Simulation summary

When AlInPAs [R3m, rhombohedral] (-1.5% biaxial strain in the (0001) plane, other dimensions held) is calculated with GFN1-xTB (tight binding) (remark: without LO-TO splitting), the top optical phonon is 419 cm⁻¹. When InGaPSb [P3m1] (-2.4% biaxial strain in the (0001) plane) is calculated with PET-OMat-S (machine-learned potential) (remark: without LO-TO splitting), the top optical phonon is 319 cm⁻¹.